Computed values

[r2SCAN+rVV10] CuHgPS₄ (I4̄): formation energy = -0.31 eV per atom